First-principles data

GGA-PBEsol predicts that Si on Ge's site next to interstitial Li in diamond-cubic Ge (Fd-3m) (at the measured lattice, charge +1, C2v symmetry, local vibrational mode: the 2nd highest of 6) has a vibrational wavenumber in the harmonic approximation using a cell with 64 sites and a single k point of 382 cm^-1. GGA-PBEsol predicts that polar orthorhombic (Pca21) HfO2 with Lu on 6.25% of the cation sites and compensating vacancies on 1.56% of the O sites ((111) film at +2% biaxial strain, one quasi-random Hf30Lu2O63 cell) (remark: not checked against measurements) has an orientationally averaged static dielectric constant, clamped cell of 25.2, a clamped out-of-plane dielectric constant of the film (static) of 23.3, a direction-averaged optical permittivity of 5.06, a clamped static relative permittivity along a (long axis) of 21.2, an εb at fixed strain (static) of 27.1 and an ε33^S (static, polar axis c) of 27.3. harmonic transition-state theory on rev-vdW-DF2 gives the reaction HCOOH* → COOH* + H* on Ir(111) precovered with 1.9 hfac per nm² (1.61 nm² cell, hfac: hexafluoroacetylacetonate) (remark: this method missed its lab check on clean surfaces' barriers) a log10 of the rate constant of the forward reaction in s⁻¹ at 200 °C of 5.5, a log10 of the rate constant of the forward reaction in s⁻¹ at 300 °C of 6.7, a log10 of the rate constant of the forward reaction in s⁻¹ at 400 °C of 7.5 and a log10 of the reverse rate coefficient in s⁻¹ per surface site at 300 °C, for unit coverages of the reacting species of 2.3. r²SCAN on r²SCAN+rVV10 geometries predicts that a C atom (bonded to H and 2 C) of intact adsorbed 2,2,6,6-tetramethyl-3,5-heptanedione (enol) on O(2×2)/Ru(0001) surface with hcp-site O at 1/4 ML coverage (adsorbed at an areal density of 0.57/nm²) has an atoms-in-molecules (AIM) charge on C in the ground state of 0.09 e, a q_Bader(C) with the core hole (hole charge included) of -1.29 e and an increase in the adsorbate's Bader electron population with the core hole (an overestimate of the charge transfer) of 0.65. HISS gives S_O in ordered Hf0.5Zr0.5O2 (Pc) (O site, 2 Hf + 2 Zr neighbours at a mean 2.19 Å, net moment 0 μB at charge +6 and 1 μB at charge +5) (remark: it has rearranged away from the named sites; one charge is never the lowest (negative U); an unsure charge correction; a lower structure may be missing; the host also self-traps holes; such barriers missed their lab check, and real ones can be far lower) a classical barrier to hole trapping by the defect in charge state +5, from configuration-coordinate curves of 0.10 eV and a ΔEb for h⁺ capture (Marcus), initial charge state +5 of 0.22 eV. r2SCAN meta-GGA gives Ar_i in orthorhombic YF3 (Pnma) a Bader charge of the Ar atom in charge state 0 of 0.02 e, a Bader charge of the Ar atom in charge state -2 of 0.00 e and a Bader charge of the Ar atom in charge state -4 of -0.01 e. RPBE gives P at the coincidence boundary between Ru (0001) and WC-prototype TaN (0001) terminated by N (solute coverage 1 atom per 1.01 nm², 16:13 coincidence cell, 13.9° rotation, TaN strained 2.2% and 2.2%) (remark: the same calculation in r2SCAN missed its lab check; an idealized interface, with no sites tried inside the TaN; the fracture surfaces are metastable) a Rice-Wang embrittlement energy per solute atom, signed negative for embrittlers and positive for cohesion enhancers, solute ending up on the TaN fracture surface of -0.18 eV. r2SCAN meta-GGA predicts that Cd-doped 4H-SiC (P6₃mc, 1.56% of C sites substituted, 7.6×10²⁰ cm⁻³) (periodically repeated neutral dopants, h site coordinated by 4 Si, r2SCAN lattice constants of the pristine host, site symmetry 3m, no SOC) (remark: not checked against measurements) has a total spin moment per impurity of 2 μ_B, a Cd local moment of 0.39 μ_B and a mag. moment on the atoms bonded to Cd of 0.43 μ_B. r²SCAN+rVV10 predicts that a (111) superlattice composed of the perovskites BaTiO3 and BaSnO3 (period of 3 + 1 cation planes, relaxed to zero stress, space group C2, axes apc ≤ bpc ≤ cpc) (remark: this method missed its lab check; functionals disagree on whether it's polar; the cell is polar, so this may be a frozen ferroelectric's response) has a soft-mode frequency along the a axis of 46 cm^-1, a soft phonon frequency for polarization along b of 46 cm^-1, a soft phonon frequency for polarization along c of 46 cm^-1, a soft-mode fraction of the ionic dielectric tensor component ε_ion,aa of 0.96, a b-axis soft-mode contribution normalized to the b-axis ionic dielectric constant of 0.39 and a proportion of the ionic dielectric response along c arising from the soft phonon of 0.39. GGA-PBEsol predicts that AlN in the flat-layer P6_3/mmc-type hexagonal structure (planarity imposed), with Zn on 8.33% and Ti on 8.33% of cation sites (lattice-matched in plane to wurtzite (0001), biaxially strained by -3%, one SQS supercell (Al40Zn4Ti4N48)) (remark: not checked against measurements) has an a-axis lattice parameter of 3.050 Å and a c-axis length of 4.652 Å. optB88-vdW//rev-vdW-DF2 gives the Si2H6* + Br* → SiH3SiH2* + HBr* step on Si-terminated MoSi2(112) (tetragonal phase) at 6.5 nm⁻² Br precoverage (in-plane cell area 1.24 nm²) (remark: the same calculation in rev-vdW-DF2 missed its lab check on clean surfaces' barriers; the layer has a lower arrangement that the search missed; the barrier may be too high, as the path starts above the reactants' lowest state; the surface itself rearranges; the layer rearranges into a higher form than its reference, and a lower one may exist) a TS energy shift, covered minus clean surface, gas-referenced of 1.49 eV. PBE0-D3(BJ)/SMD//B3LYP-D4 predicts that the aqueous oxidation of the Si-B bond of Si(OH)3-BH3⁻ (a cluster model of boron-doped silicon) by H2O2 (3 additional explicit waters, etchant concentration 1 mol L⁻¹, via a stepwise oxidation mechanism, not the lowest route located) (remark: this method missed its lab check) has a Δ‡G at 25 °C (greatest increase from the reactants or any preceding local minimum) of 130.7 kJ/mol. PBE0-D3(BJ) on r²SCAN+rVV10 geometries gives the reaction Si-N + HBr → Si-Br + H-N of one molecule with one Si-N bond in non-crystalline Si4O5N2 (one representative scissile bond of 1.73 Å making angles of 107° and 129° at N, first shells: 2 O and 2 N around the attacked Si, 3 Si around the leaving N) (remark: a learned potential made the glass) a computed band gap at Γ of the host cell before the molecule is added of 6.73 eV and a computed Γ-point band gap of the supercell in the pre-reaction complex of 6.73 eV. r²SCAN-D4/SMD//B3LYP-D4 predicts that the aqueous cleavage of the Si-C bond of SiF3-CH2Cl (a cluster model of a low-k film, as made or after a plasma) by OH⁻ (explicit solvation by 3 further H2O, 1 mol dm⁻³ etchant, by an associative mechanism) (remark: this method missed its lab check; the change with temperature is unreliable) has a base-10 logarithm of the per-bond Eyring rate in s⁻¹ at 80 °C and an etchant concentration of 1 mol L⁻¹ of -3.8. binary-encounter-Bethe (BEB) theory on G0W0 levels//ωB97X-D3(BJ) gives gaseous AsMe2(OtBu) (name: (tert-butoxy)dimethylarsine) (remark: not checked against measurements) a k_ion (Maxwellian electrons, kBT = 2 eV) of 6.2e-16 m³/s, a k_ion (Maxwellian electrons, kBT = 3 eV) of 4.9e-15 m³/s, a k_ion (Maxwellian electrons, kBT = 5 eV) of 3.2e-14 m³/s and a k_ion (Maxwellian electrons, kBT = 10 eV) of 1.7e-13 m³/s. LAK ΔSCF on r²SCAN geometries predicts that an In atom (with a share of the trapped electrons; neighbours O at 2.08, 2.19, 2.25 and 2.64 Å; nearest metal Ga at 2.58 Å; 3.75 Å from the defect) at interstitial H (charge -1; as a hydroxyl; nearest metals Zn at 2.4 Å, Ga at 2.5 Å, Ga at 2.5 Å, Ga at 2.6 Å and Zn at 3.3 Å) in amorphous 2:1:3 indium-gallium-zinc oxide (remark: not checked against measurements; a learned potential made the glass; metals trap two of the electrons, and in HSE06 such forms are almost never as stable as charge +1; includes a lasting rearrangement of the glass; without the cell's charged background, about 0.2 eV higher per unit of positive charge) has an In 3d XPS binding energy shift vs. the mean over In atoms in the defect-free film of -0.30 eV. PBE0-D3(BJ)/SMD//B3LYP-D4 with no outer waters and a literature proton hydration energy predicts that the aqueous-phase deprotonation reaction [Ni(C2H3N3)2(H2O)4]²⁺ → [Ni(C2H2N3)(C2H3N3)(H2O)4]⁺ + H⁺ (ligand, in any protonation state: 1,2,4-triazole) (remark: the same calculation in ωB97M-V/SMD missed its lab check; the method's mean absolute error on like measurements is 4.1 log units) has an acid dissociation constant (pKa) at 25 °C of 7.3. r2SCAN meta-GGA gives substitutional Bi on the Ti site in amorphous Ti38B25N37 (mean of the per-site values) (remark: a learned potential made the glass) an electrons lost by Bi according to Bader charge analysis of 0.51 e, an atomic volume of Bi from Bader analysis of 22.1 Å³, a m_Bi of 0 μ_B and a shortest interatomic distance from Bi of 2.29 Å. binary-encounter-Bethe (BEB) theory on G0W0 levels//ωB97X-D3(BJ) predicts that gaseous THF (name: tetrahydrofuran) (remark: this method missed its lab check) has a peak total electron-impact ionisation cross-section of 12.6 Å². r²SCAN on r²SCAN+rVV10 geometries gives a surface O atom (bonded to 2 Al, and to Zr of the adsorbate; 0.2 Å above the adsorbate-free surface's top heavy atom; one of 2 alike) beside intact adsorbed ZrCl4 on clean amorphous Al2O3 surface (adsorbed at an areal density of 0.90/nm²) (remark: one small patch, and a learned potential made the glass; at best metastable, as a reacted form is lower) an atoms-in-molecules (AIM) charge on O in the ground state of -1.53 e, a q_Bader(O) with the core hole (hole charge included) of -0.89 e and a range of initial-state O 1s core-level shifts among like atoms (max − min) of 0.20 eV. r²SCAN with semicore states predicts that an O atom (bonded to 2 In and 1 Zn at 1.87 to 2.19 Å) in amorphous In-Zn oxide (In:Zn = 1:2) (defect-free, quenched sample 7) (remark: such values missed their lab check; a learned potential made the glass) has a ¹⁷O quadrupole coupling C_Q (eQV_zz/h) of -3.21 MHz. harmonic transition-state theory on RPBE//rev-vdW-DF2 gives the splitting of surface-bound SiH3SiH2SiH2 into surface-bound SiH2SiH2 and SiH3 on the Si-terminated (210) face of HfSi (b shortest, a longest) (remark: no saddle was found on the path) a log10 of the reverse rate coefficient in s⁻¹ per surface site at 300 °C, for unit coverages of the reacting species of 6.9. optB88-vdW on rev-vdW-DF2 geometries predicts that an ordered monolayer of the thiol C4H10S (R-SH → RS* + H*, R = butyl, H* on a surface anion) on bare tetragonal SrTiO3(001), TiO2-ended (remark: this kind of calculation missed its lab check; at one density or more, protons moved, so the layer isn't quite the equation's product) has a grafting density that minimizes the energy per molecule (candidates 3.3 and 4.95) of 4.95 molecules/nm². RPBE//rev-vdW-DF2 gives the CoF2 adsorbate on the Co/Si-terminated CoSi2(110) facet (remark: the same calculation in rev-vdW-DF2 missed its lab check; some starts fell apart, so it may be short-lived) a binding energy to the surface (negative if bound) of -1.76 eV and a formation energy referenced to solid Co and gas-phase HF and H2 of 0.12 eV. HSE06 on r²SCAN geometries gives an O atom (bonded to 3 Ga; to 3 Ga and 1 Zn without the defect; 3.82 Å from the defect) at interstitial H (charge +1; as a hydroxyl; nearest metals Ga at 2.3 Å, Zn at 2.4 Å, Zn at 2.8 Å, Ga at 3.0 Å and Ga at 3.3 Å) in amorphous Ga-Zn oxide (Ga:Zn = 5:1) (remark: such values missed their lab check; a learned potential made the glass) a ¹⁷O quadrupole coupling C_Q (eQV_zz/h) of 4.66 MHz. r²SCAN on HSE06 geometries predicts that the Ca_Ga-Hf_Ga associate in monoclinic Ga2O3 (charge +1, spin 1/2, on the Ga site with 6 O at a mean 2.00 Å and the Ga site with 6 O at a mean 2.00 Å, about C1 symmetry, nucleus: Hf with 6 O at 1.96 to 2.16 Å, part of the defect, 5.16 Å from the atom with the most spin) (remark: the isotropic part lacks core polarization) has a ¹⁷⁷Hf Fermi contact hyperfine interaction of -0.14 MHz and a ¹⁷⁷Hf anisotropic hyperfine parameter b (A∥ = a + 2b) of 0.01 MHz. LAK on r²SCAN geometries predicts that an O atom (bonded to 2 Ga and 2 Zn; to 2 Ga and 1 Zn without the defect; 2.35 Å from the defect) at an O vacancy with one H 2.4 Å away (charge -1; as H on metal; the missing O was bonded to 3 Ga; the metals nearest to the vacant site are Ga at 1.4 Å, Zn at 2.0 Å, Ga at 2.3 Å, Zn at 3.0 Å and Ga at 3.2 Å) in amorphous In-Ga-Zn oxide (In:Ga:Zn = 1:2:1) (remark: such values missed their lab check; a learned potential made the glass; metals trap two of the electrons, and in HSE06 such forms are almost never as stable as charge +1) has a ¹⁷O quadrupole coupling C_Q (eQV_zz/h) of -3.70 MHz. r2SCAN meta-GGA predicts that an O atom (bonded to 1 In and 3 Zn; 2.73 Å from the defect) at interstitial H (charge -1; as H on metal; nearest metals Zn at 1.7 Å, In at 1.9 Å, Zn at 2.2 Å, Zn at 3.3 Å and Zn at 3.3 Å) in amorphous 5:1:6 indium-gallium-zinc oxide (remark: not checked against measurements; a learned potential made the glass; usually not the lowest form at this charge; without the cell's charged background, about 0.2 eV higher per unit of positive charge; with the core hole its sign may differ) has an initial-state O 1s core-level binding energy shift relative to the O average in the defect-free film of -0.08 eV and an initial-state O 1s core-level binding energy shift relative to the same atom in the defect-free structure of -0.49 eV. transition-state theory on HSE06-D3(BJ)//r²SCAN+rVV10 with a ωB97M-V cluster correction gives the etch step (*Si)2(*SiH)SiH + CF3(g) → (*Si)2(*SiH)Si• + CHF3(g) (CF3• taking H) on (2×1) Si(100) with one hydrogen atom chemisorbed on each atom of the surface dimers (simulation cell of 1.18 nm²) (remark: r2SCAN+rVV10 missed its lab check on barriers; semilocal DFT tends to lower or remove radicals' barriers) a log10 of the reaction rate per free site in s⁻¹ from the gas phase at 1 Torr and 25 °C of 2.6, a log10 of the reaction rate per free site in s⁻¹ from the gas phase at 1 Torr and 250 °C of 2.7, a log10 of the reaction rate per free site in s⁻¹ from the gas phase at 1 Torr and 600 °C of 2.9 and a common logarithm of the rate coefficient in s⁻¹ for crossing the barrier from the adsorbed state at 25 °C of 11.0. PBEsol on rescaled r²SCAN geometries gives Re (P63/mmc) (remark: not checked against measurements) a bulk Sharvin conductance per unit area in the [10-10] direction at 300 K of 1.16 ×10¹⁵ S/m². r²SCAN-D4//ωB97X-D3(BJ) gives the gas-phase dissociative ionization e⁻ + PdCl2(cod) → PdCl(cod) + Cl⁺ + 2 e⁻ (cod: 1,5-cyclooctadiene) (remark: not checked against measurements) a thermodynamic threshold (T = 0 K) of 16.15 eV. transition-state theory on PBEsol predicts that the isolated Cu adatom on Zr(0001) at an A step (square microfacet) (remark: the same calculation in r2SCAN+rVV10 missed its lab check on barriers; only a scale, as the barrier is under 3 kT) has a rate constant k(100 °C) per path for terrace hops of 9.6e+10 s⁻¹, a rate constant k(250 °C) per path for terrace hops of 2.2e+11 s⁻¹ and a rate constant k(400 °C) per path for terrace hops of 3.6e+11 s⁻¹.